Calculated properties

r2SCAN+rVV10 run on C6H9AsO6 (R3c) finished: B0 = 12 GPa
DFT (r2SCAN) run on NaTiVO5 (sodium titanium vanadium oxide) (C2/c) finished: density of states effective mass for electrons = 1.3 m_e, CB effective density of states at 300 K = 3.8e+19 per cm³, energy difference between the first and second conduction bands = 0.32 eV, mh* = 2.9 m_e, hole density-of-states effective mass = 7.4 m_e, Nv at 300 K = 5.1e+20 per cm³